Q: What does r2SCAN give for a CoNiB(310) slab [P4/mbm]?
A: The work function is 4.70 eV.

Q: What does r2SCAN give for Pb$_{2}$ZrO$_{6}$ [P4$_{2}$/mnm]?
A: The shear modulus is 68 GPa and the Young's modulus is 180 GPa.

Q: What does r2SCAN give for the (301) surface of Li8Mg [I4/mmm]?
A: The work function is 3.29 eV.

Task: estimate the r2SCAN+rVV10 result for BaY$_{2}$S$_{4}$ [Pnma].
Answer: bulk modulus 66 GPa

Q: What does derived from HSE06, and from the study of self-trapping (r2SCAN, with the carrier's self-interaction removed), with any spin-orbit correction give for Na$_{2}$Ba$_{2}$(O$_{2}$)$_{3}$ [C2/m]?
A: The theoretical band gap, with any spin-orbit shift, less the depth of the self-trapped hole's level is 1.41 eV.

Q: What does HSE06 give for Bi$_{2}$MgO$_{4}$ [P4$_{2}$/mbc]?
A: The theoretical band gap is 3.40 eV.

Task: estimate the HSE06 result for NaSrTiTaN4 [P4/nmm].
Answer: theoretical band gap 1.34 eV

Q: What does the study of adsorption in the RPA (on RPBE's orbitals and r2SCAN's structures) give for an IrSe$_{2}$(0001) slab [P-3m1] (sites: 1)?
A: The adsorption energy of H in the RPA is 0.02 eV.

Q: What does HSE06 give for Zn(OH)F [Pnma]?
A: The theoretical band gap is 4.82 eV.
Measurements on Zn(OH)F (Pna21) find an optical gap of 3.25 eV (298 K, indirect transition assumed in Tauc analysis, UV-Vis Tauc plot).

Task: estimate the PBEsol result for a Rh$_{2}$SiSb(101) slab [P2$_{1}$/m].
Answer: surface energy 1.56 J/m²

Task: estimate the r2SCAN+rVV10 result for Sr$_{2}$Ir$_{3}$O$_{8}$ [C2/m].
Answer: magnetic moment 0.00 μB per atom

Q: What does r2SCAN, with faces that a learned potential relaxed and DFT didn't give for BiInO3 [I4/m]?
A: The formation energy of a 5 nm particle, from slabs that a learned potential relaxed and DFT didn't is -1.335 eV per atom.

Task: estimate the r2SCAN result for SrCrN2 [P21/c].
Answer: magnetic moment 0.00 μB per atom

Task: estimate the HSE06 result for Li$_{8}$GeO$_{6}$ [P6$_{3}$cm].
Answer: theoretical band gap 5.50 eV

Q: What does r2SCAN+rVV10 give for CeThO4 [I41/amd]?
A: The formation energy is -4.00 eV per atom.

Task: estimate the the study of adsorption in HSE06+D4 (starting from r2SCAN's structures) result for a TiGeSb(001) slab [P4/nmm].
Answer: adsorption energy of Cl by HSE06+D4 -0.77 eV

Q: What does r2SCAN give for a ScIn$_{2}$O$_{2}$(0001) slab [R-3m] (remark: on (0001), next to In)?
A: The barrier to splitting gaseous H2 in r2SCAN is 2 eV, the transition-state energy for splitting H2 in r2SCAN is 2.00 eV and the energy of H2's fragments side by side in r2SCAN is 2.00 eV.

Q: What does r2SCAN+rVV10 give for KSi$_{2}$As$_{2}$ [Immm]?
A: The mean surface energy of the equilibrium shape is 0.49 J/m², the share of the equilibrium shape on its main form of face is 69 %, the flatness of the equilibrium shape is 1.21, the elongation of the equilibrium shape is 1.58, the sphericity of the equilibrium shape is 0.84 and the formation energy of a 5 nm particle is -0.248 eV per atom.

Q: What does HSE06 give for SiC [Aem2]?
A: The theoretical band gap is 3.15 eV.
Experimentally, SiC (6H) has a band gap of 3.03 eV (indirect; same value listed for 0 K and room temperature).

Task: estimate the r2SCAN result for ordered Rb$_{0.5}$Na$_{0.5}$InO$_{2}$ [R-3m].
Answer: volume 13.9 Å³ per atom

Q: What does r2SCAN give for GaCr(BO3)2 [R-3] (remark: the magnetic order is undecided)?
A: The magnetic moment is 0.30 μB per atom.

Q: What does r2SCAN give for TiTaC$_{2}$ [P4/mmm]?
A: The magnetic moment is 0.00 μB per atom.

Task: estimate the PBEsol result for Tm6ZnSb2 [P-62m].
Answer: density 9.66 g/cm³, energy above competing phases 45 meV/atom and states at Fermi level 1.21 per eV per atom

Q: What does r2SCANh give for In$_{2}$GaN$_{3}$ [Cmc2$_{1}$]?
A: The theoretical least direct gap is 1.28 eV, the density is 6.80 g/cm³ and the energy above competing phases is 13 meV/atom.